Simulation summary

compound; symmetry; system; functional; remark; result
Hf2Ti5N7; R-3m; Pb substituting for Ti (site 3 of 3), 6.67% Pb; PBEsol; -; near-Fermi-level density of states (DOS, window half-width ≈ 0.4 eV) 0.383 states/eV per atom
Al₃Cu₂NiHfSc₂; #8; -; BEEF-vdW; -; near-Fermi-level density of states (DOS, window half-width ≈ 0.4 eV) 0.576 states/eV per atom
La3Co3Sb; P63/m; Bi substituting for Sb, 1 in 4; HSE06; doubtful: the cells may be in different spin or electronic states, so their differences needn't come from the stated change; "near-Fermi-level density of states (DOS, window half-width ≈ 0.4 eV) 0.571 states/eV per atom; spin polarisation near the Fermi level 8.13 %; total spin moment m_s of the cell 17.48 μ_B; largest on-site spin moment 2.171 μ_B"
Y6In2O; Fm-3m; -; rev-vdW-DF2; -; near-Fermi-level density of states (DOS, window half-width ≈ 0.4 eV) 0.900 states/eV per atom